[r2SCAN+rVV10] Hg₂Ni₂OF₆ (space group Fd3̄m, #227): K0 = 125 GPa
[DFT-r2SCAN] Y3Ag3Ga8 (space group Immm): net magnetization = 0.0 μB/atom
[DFT-r2SCAN] SrPt₃Cu₂ (space group P6/mmm, #191) (remark: +2.07 eV and +1.81 eV on other faces): difference in adsorption energies (H minus S) at the r²SCAN level = 1.16 eV
[DFT-r2SCAN] LiCa7V8O16 (space group C2/m), (010) surface: surface formation energy = 1.5 J m⁻²